First-principles data

DD-PBE0 on HSE06 geometries run on diamond cubic elemental silicon, vacancy-Te pair (Va_Si–Te_Si), charge -1, spin 1/2, about Cs symmetry, nucleus: Si with 4 Si at 2.36 Å, 4.0 Å from the atom with the most spin, mean of 2 alike (remark: the isotropic part lacks core polarization) finished: Fermi-contact hyperfine coupling a for silicon-29 = -10.9 MHz, ²⁹Si anisotropic HFCC A_aniso (A∥ = A_iso + 2A_aniso) = -1.93 MHz
DD-PBE0 on HSE06 geometries run on 4H-carborundum (space group P6₃mc, No. 186), H-Si pair (Hᵢ–Si_C), 4H polytype, charge 0, spin 1/2, on the hexagonal site of C, about Cs symmetry, nucleus: Si with 1 H at 1.84 Å, 3 C at 1.87 to 1.88 Å and 1 Si at 2.18 Å, 1.84 Å from the atom with the most spin (remark: this charge is never the stable one; the isotropic part lacks core polarization) finished: Fermi-contact hyperfine coupling a for silicon-29 = -113 MHz, ²⁹Si anisotropic HFCC A_aniso (A∥ = A_iso + 2A_aniso) = -10.9 MHz